Simulation summary

We ran DFT-PBEsol on Al5PSbAs3 (space group Cm) and found that its calculated bandgap is 0.65 eV.

When Ga substituting for Hg in Mg2HgS3 (space group Fdd2) (1 in 4) is calculated with hybrid DFT (HSE06), the calculated widest gap in the density of states around EF is 2.457 eV and the calculated gap between the highest occupied and lowest unoccupied levels is 0.000 eV.

We ran DFT-PBEsol on Mn substituting for Pt in Y3Pt2AuZn3 (space group P31m) (1 in 6) and found that its density of states within about 0.4 eV of the Fermi energy is 0.686 states/eV per atom, its near-EF spin polarization is -6.57 %, its total spin moment ms of the cell is 2.5 μ_B and its maximum local spin moment is 3.009 μ_B.

When Al₄TeS₃Se₂ (space group Cm) is calculated with DFT-PBEsol, the formation energy from the elements is -0.84 eV atom⁻¹.

When a (110)-oriented surface of Hf₂Au₃Cu (space group P4mm) (7.4 Å film) is calculated with optB88-vdW (remark: doubtful: it includes the strain energy of another functional's geometry), the surface energy σ is 1.41 J m⁻².

We ran DFT (r2SCAN) on a neutral Sc-site vacancy (V_Sc) (site 2 of 3) in Sc₅Ru₄Ga (space group P4/mmm) (40-atom cell, from the pure elements) and found that its ΔEf is 5.21 eV.

When a Cd atom occupying a Ga lattice site (Cd_Ga) in rock salt GaN (space group Fm3̄m) (1 in 27) is calculated with DFT-PBEsol, the a-axis length is 4.240 Å, the mean dopant-site bond length (CN = 6) is 2.249 Å and the relative change in volume per atom is 1.506 %.

When a neutral O interstitial in PtAu2Cu3 (space group C2/m) (36-atom cell) is calculated with DFT-PBEsol, the density of states within about 0.4 eV of the Fermi energy is 0.353 states/eV per atom.

We ran GW (G0W0 from r2SCAN) on a (010)-oriented surface of BaSrMgAs₂ (space group Cmc2₁) (17.3 Å film) and found that its calculated bandgap is 1.79 eV.

When Sc₅Co₄Sn (space group P4/mmm) is calculated with PBEsol+DMFT, the highest long-lived on-site d-electron moment in the paramagnetic (PM) phase is 0.227 μ_B, the largest unscreened (instantaneous) d-shell local moment is 1.422 μ_B and the effective mass enhancement is 1.322.

When a (110)-oriented surface of Ti₂NbIn (space group Fm3̄m) (11.6 Å film) is calculated with MS-PBEl, the workfunction is 4.31 eV.

We ran DFT (r2SCAN) on Sn₂AsTe (space group R3̄m) and found that its formation energy from the elements is -0.12 eV atom⁻¹.